Calculated properties

## scandium zirconium antimonide ScZrSb (I4/mmm, no. 139)
r2SCAN+rVV10 results
magnetic moment per atom: 0.0 μ_B/atom

## O2 Po1 (Pa-3, no. 205)
r2SCAN, harmonic results
minimum optical phonon frequency at q = 0 (r2SCAN, imaginary given as negative): -133 1/cm
ω_max(Γ) (r2SCAN, no LO-TO splitting): 546 1/cm
lowest r2SCAN vibrational frequency among modes that double the unit cell (negative for an imaginary mode): -117 1/cm
r2SCAN imaginary soft-mode frequency (most negative value, 0 if none): -133 1/cm
maximum phonon frequency (r2SCAN): 559 1/cm

## NaNiIO6 (P312)
HSE06 results
HSE06 maximum zone-center phonon frequency without the non-analytical term correction: 742 1/cm
band strength A of the most intense infrared absorption with the HSE06 hybrid functional: 2937 km/mol per formula unit
HSE06 total integrated infrared absorption intensity per unit volume: 42.91 km/mol per Å³
strongest IR line intensity normalized to the sum of all IR intensities, calculated with HSE06: 62 %
wavenumber of the most intense infrared band calculated with HSE06: 537 1/cm

## CoBe4Al intermetallic (F-43m, no. 216)
r2SCAN results
incompressibility: 161 GPa

## silver zinc gold iodide AgZnAuI4 (I-4, no. 82), (101) surface plane, alternative termination
r2SCAN results
specific surface energy: 0.1 J m⁻²

## Sr2HfO4 (P42/ncm)
r2SCAN results
density: 6.51 g cm⁻³
formation energy with respect to competing phases: 11 meV per atom
crystal binding energy relative to isolated atoms: 6.49 eV/atom

## lead titanium oxide Pb2TiO4 (P4_2/mbc, no. 135)
r2SCAN+U results
magnetic moment per atom: 0.0 μ_B/atom

## N1 O15 W6 (Pm, no. 6), wavelength: 555, thickness: 200
PBEsol results
polarised reflectance contrast ΔR at 555 nm: 38 points

## Sc3AsSe2 (Immm)
r2SCAN results
cell volume per atom: 20 Å³/atom

## Sb3 Te4 (R-3m, no. 166)
vdW-DF-cx results
formation enthalpy: -0.1 eV/atom

## InSi2P (P21/m), (41-2) surface
r2SCAN+rVV10 results
specific surface energy: 1.2 J m⁻²

## ordered ScInTe1.5Se0.5 (R-3m, no. 166)
r2SCAN results
G-modulus: 23 GPa
E-modulus: 57 GPa

## chromium titanium oxide Cr2TiO5 (C2/c, no. 15), (10-1) surface plane, alternative termination
r2SCAN+U results
remark: may be polar
specific surface energy: 1.6 J m⁻²

## LiTi3S4 (P-3m1)
r2SCAN results
formation enthalpy: -1.6 eV/atom

## lanthanum vanadium oxide La3VO7 (Cm, no. 8)
r2SCAN results
magnetic moment per atom: 0.0 μ_B/atom

## nickel palladium oxide NiPd4O5 (P4_2/m, no. 84)
r2SCAN+U results
formation enthalpy: -0.7 eV/atom

## NiPt2Sn4 intermetallic (R-3m, no. 166), spin-orbit: if heavy
the Boltzmann equation for a metal (r2SCAN, scaled by Ziman's formula, with PBEsol's spin-orbit correction) results
r2SCAN Ziman electron-phonon resistivity at 77 K, SOC-corrected where applicable: 2.14 μΩ cm

## Cs3AsTe3 (P213), (100) surface
r2SCAN+rVV10 results
specific surface energy: 0.2 J m⁻²

## potassium holmium fluoride K2HoF5 (Pnma, no. 62)
r2SCAN0 results
remark: 4f moments left out
magnetic moment per atom: 0.0 μ_B/atom

## dreyerite (BiVO4)
r2SCAN+U results
computed E_g^dir: 2.91 eV

## MgGa intermetallic (P4_2/mnm, no. 136)
r2SCAN results
middle principal plasma frequency normalised by the highest: 1
solar absorptance of a flat surface: 25 %
T_vis (daylight, 10 nm thick film): 17 %
localised surface plasmon Q factor (−ε_1/ε_2) for 532 nm light: 0.98
reflectance R at λ = 532 nm: 74 %
polarised reflectance contrast ΔR at 532 nm: 5 points

## Al3 Be2 Mn2 Rh5 Se16(001) surface (P2, no. 3)
r2SCAN results
remark: may be polar
specific surface energy: 0.8 J m⁻²

## C2 Hf1 N5 Nd1 Si4 (Cc, no. 9), temperature: 300
Boltzmann equation in r2SCAN results
orientationally averaged κ_lat at 300 K from r2SCAN: 3.3 W/(m K)
smallest principal value of the lattice thermal conductivity tensor at 300 K from the Boltzmann transport equation with r²SCAN: 2.82 W/(m K)
κ_L anisotropy (max/min) at 300 K from the r²SCAN phonon BTE: 1.27
r2SCAN average phonon linewidth-to-frequency ratio at 300 K: 1.9 %
fractional contribution of intermode tunnelling to κ_ph at T = 300 K from the phonon Boltzmann equation in r2SCAN: 13.33 %

## Al1 B1 S3 (Cmc2_1, no. 36)
HSE06+D3 results
cell volume per atom: 17 Å³/atom

## hafnium niobium oxide HfNb3O6 (R-3, no. 148)
r2SCAN results
incompressibility: 152 GPa

## indium tantalum oxide InTaO3 (Fd-3m, no. 227)
HSE06 results
computed band gap E_g: 0.0 eV

## Sc2Ge2SeS4 (P-3m1)
r2SCAN results
cell volume per atom: 22 Å³/atom

## ScGaN2 (Pna21)
r2SCAN results
incompressibility: 164 GPa

## Cs1 O6 Sb1 Ti2 (R3, no. 146)
r2SCAN with the gap of HSE06, with independent particles results
imaginary refractive index k of the film at 193 nm: 1.19
193 nm refractive index (RI) of the film: 2.31

## As1 Se1 Y1 (Cmce, no. 64)
r2SCAN results
density: 5.99 g cm⁻³
formation energy with respect to competing phases: 9 meV per atom
crystal binding energy relative to isolated atoms: 4.83 eV/atom
Fermi-level density of states: 0.00 per eV per atom

## neodymium nitride NdN (P6_3mc, no. 186)
r2SCAN results
clamped-ion dielectric permittivity ε(∞): 6.82
minimum optical phonon frequency at q = 0: 129 1/cm
max. Gamma-point phonon frequency (incl. LO/TO splitting): 564 1/cm
mean wavenumber of the polar vibrational modes: 297 1/cm

## scandium titanium nitride ScTiN2 (I4_1/amd, no. 141), (100) surface plane
PBEsol results
specific surface energy: 1.4 J m⁻²